{"formula": "Sc2Ti2Cu8In3Ga", "sg": "I4/mmm, #139", "xc": "PET-OMat-S (machine-learned potential)", "formation energy [eV per atom]": -0.09}
{"formula": "YbGa2Al2", "sg": "I4/mmm", "case": "neutral Ga vacancy, 25-atom cell", "xc": "HISS", "density of states within about 0.4 eV of the Fermi level [states/eV per atom]": 0.215}